Within optB88-vdW, Ti2Si (space group I4/mcm, No. 140) is found to have a DOS near EF (about ±0.2 eV) of 0.534 states/eV per atom.